DFT results

DFT-r2SCAN predicts that the (21-30) surface of Zr3Mo2Ga3B (space group P63/mcm) has an E_vac − E_F of 4.39 eV.
r²SCAN+rVV10 gives SrMg2Pd (space group Cmcm) a mean atomic volume of 25.0 Å³ per atom.
r²SCAN+rVV10 gives the ThIrSi3 (101) surface (space group I4mm) a surface energy of 1.79 J/m².
r²SCAN+rVV10 gives BaNH (space group Cmcm) a magnetic moment per atom of 0.00 μB per atom.